First-principles data

| Formula | Symmetry | Theory | Remark | ΔE$_f$ [eV per atom] |
|---|---|---|---|---|
| ordered GeS$_{0.4}$Se$_{0.6}$ | R$\bar{3}$m | r2SCAN+rVV10 | doubtful: it includes the strain energy of another functional's geometry | -0.2 |
| GdSmSe$_3$ | Pnma | PBE+U | - | -2.2 |